Computed values

Compound, Symmetry, System, Functional, Remark, Result
isolated Au adatom at the B-type step (triangular microfacet) on Ag(111), -, -, transition-state theory on RPBE with r2SCAN+rVV10's prefactor, the same calculation in r2SCAN+rVV10 missed its lab check on barriers, rate constant k(25 °C) per path for hops along the step's lower edge 6.6e+06 s⁻¹; rate constant k(100 °C) per path for hops along the step's lower edge 7.7e+07 s⁻¹; rate constant k(250 °C) per path for hops along the step's lower edge 1.3e+09 s⁻¹; rate constant k(400 °C) per path for hops along the step's lower edge 6.1e+09 s⁻¹
β-Si3N4(0001) with 6.0 Cl and 6.0 NH per nm², -, "etch step (*N)SiCl3 + HCl(g) + H2O(g) → *NH + H2O(g) + SiCl4(g) (HCl breaking the last Si-N back bond, with H2O as the proton's relay; once the site has reacted with 2 HCl), 1.50 nm² cell", transition-state theory on HSE06-D3(BJ)//r2SCAN+rVV10 with a CCSD(T) cluster correction, r2SCAN+rVV10 missed its lab check on barriers; includes the strain of a crowded layer, log10 of the rate constant in s⁻¹ for reaction from the adsorbed state at 25 °C -18.4; log10 of the rate constant in s⁻¹ for reaction from the adsorbed state at 250 °C -6.0; log10 of the rate constant in s⁻¹ for reaction from the adsorbed state at 600 °C 0.6
hexagonal molybdenum monophosphide (MoP), P-6m2, beryllium diffusing interstitially, r2SCAN meta-GGA, -, Bader charge of Be in the lowest-energy configuration 1.47 e; magnetic moment of Be in the lowest-energy state 0 Bohr magnetons; relaxation volume Ω_rel of the lowest-energy state 6.2 Å3; shortest Be-P distance in the lowest-energy state 2.02 Å; shortest Be-Mo distance in the lowest-energy state 2.46 Å
beta-gallia, C2/m, "vanadium substituting for gallium, in its lowest form at each charge", HSE06 hybrid DFT, the supercell may bias an open shell's anisotropy; not checked against measurements, "dE_f/dε for biaxial strain in the (001) plane, tension positive, q = 0 -25 meV/%; slope of defect formation energy vs. axial tensile strain, uniaxial stress in the [100] direction, q = 0 -3 meV/%"
gas-phase abstraction Ru(cymene)(tmm) + F → Ru(cyclo[C(C(CH3)2)CHCHC(CH3)CHCH])(tmm) + HF, -, "cymene: p-cymene, tmm: trimethylenemethane", ωB97M-V//ωB97X-D3(BJ), this method missed its lab check on activation energies, "Δ‡H at 298 K (doublet PES, referenced to separated reactants) -147.8 kJ mol⁻¹"
orthorhombic titanium disilicide (TiSi2), Cmcm, "cleavage along the (110) plane, C49 structure, axes a < c < b, cut between atomic planes 0.70 Å apart, with Ti outermost on both sides", PBEsol on rescaled r2SCAN geometries, not checked against measurements; may be of another magnetic state, work of cleavage into two relaxed (1×1) surfaces 4.23 J/m2; sum of the unrelaxed surface energies of the two cleavage faces (γ_1 + γ_2) 4.64 J/m2; rigid-block cohesive strength estimated at the separation of maximum traction in r2SCAN 30.3 GPa
cubic indium(III) phosphide (InP), F-43m, "N substituting for P at the P core of a 90° Shockley partial, Burgers vector 1/6⟨112⟩, line along ⟨110⟩, glide plane (111), core structure: glide set, with the double-period reconstruction, one defect per 16.7 Å of line", r2SCAN meta-GGA, not checked against measurements, "ε(0/-2) − E_VBM,bulk at the core 1.00 eV"
"amorphous multicomponent oxide with In, Ga and Zn cations in a mole ratio of 5:1:3", -, "O atom (bonded to 2 In and 2 Zn; 2.99 Å from the defect) at an O vacancy (charge 0; the missing O was bonded to 4 In; nearest metals In at 1.8 Å, In at 1.9 Å, In at 1.9 Å, In at 3.6 Å and In at 3.7 Å)", r2SCAN meta-GGA, not checked against measurements; a learned potential made the glass; with the core hole its sign may differ, "O 1s binding energy shift in the initial-state approximation, relative to the O mean in the pristine film -0.04 eV; O 1s binding energy shift without final-state effects, relative to the same atom in the absence of the defect 0.03 eV"
"gas-phase ligand-exchange intermediate (reactants Hf(CH3)Cl3 + Al(CH3)3, products Hf(CH3)2Cl2 + Al(CH3)2Cl)", -, "singlet, with both the old and the new bonds", r2SCAN-D4//ωB97X-D3(BJ), not checked against measurements, ΔH_298 with respect to the isolated reactants -59.1 kJ mol⁻¹
"zinc- and silicon-codoped wurtzite Al0.67Sc0.33N, with 8.33% and 8.33% of cation sites occupied, respectively", -, "stress-free, one quasi-random Al24Sc16Si4Zn4N48 cell", r2SCAN+rVV10, -, average bond distance of Al to its bonded neighbors 1.901 Å
reactant complex of the gas-phase ligand exchange Cu(acac)2 + BCl3 → Cu(acac)Cl + BCl2OC(CH3)(CHC(CH3)(O)), -, doublet; acac: acetylacetonate, ωB97X-D3(BJ), -, scissile Cu–O bond distance 1.98 Å; Cu-O MBO (bond broken on reaction) 0.80; scissile B–Cl bond distance 1.87 Å; B-Cl MBO (bond broken on reaction) 1.05; Cu–Cl separation for the bond created by the reaction 2.66 Å; copper-chlorine bond order from Mayer analysis for the bond that the reaction forms 0.21
"amorphous multicomponent oxide with In, Ga and Zn cations in a mole ratio of 3:1:1", -, "O atom (bonded to 1 In, 1 Ga and 2 Zn; 4.00 Å from the defect) at an O vacancy (charge +2; the missing O was bonded to 2 In and 1 Ga; nearest metals Ga at 1.8 Å, In at 2.0 Å, In at 2.5 Å, In at 3.4 Å and Zn at 3.5 Å)", LAK on r2SCAN geometries, such values missed their lab check; a learned potential made the glass; includes a lasting rearrangement of the glass, C_Q(¹⁷O) -2.73 MHz